Computed values

crystal & symmetry & case & functional & remark & V/N [Å^3/atom] \\
\hline
tetragonal Co1 Cu2 Mn1 O4 & I$\bar{4}$m2, No. 119 & (001) in-plane biaxial strain of -0.5% & MACE-MPA-0 (machine-learned potential) & doubtful: it relaxed to a cell whose proportions differ from the given one's by over 8% & 10.6 \\
monoclinic ordered In$_{0.75}$Al$_{0.25}$Sb & Cm, No. 8 & (010) in-plane biaxial strain of +3% & GGA-PBEsol & - & 34.6 \\